With LAK on r2SCAN geometries, we obtain for substitutionally Nb-doped MgZnO<sub>2</sub> (Pmc21, 6.25% of Zn sites, 1.3×10²¹ cm⁻³) (ordered alloy, periodic array of neutral dopants, at the undoped r2SCAN lattice, no spin-orbit coupling) (remark: not checked against measurements) a first moment of the minority-spin Nb d-derived conduction-band level, measured from the VBM of 5.75 eV, a lowest energy of the minority-spin Nb d-like level lying in the conduction band, measured from the valence-band maximum of 5.47 eV, a highest energy of the minority-spin Nb d-like states in the conduction band above the top of the valence band of 6.37 eV, an occupancy of the minority-spin Nb d level in the conduction band of 0.0 % and a percentage of the minority-spin Nb d level in the conduction band residing on the Nb atom of 60 %.